Simulation summary

Q: What does DFT (PBE) give for SnGe5Si2 (space group R3m, rhombohedral) (at 4.5 GPa)?
A: The change in cell volume is -6.236 %.

Q: What does DFT (PBE) give for BaSrHf2O6 (space group P4/mmm, tetragonal) (at 10 GPa)?
A: The change in cell volume is -5.452 %.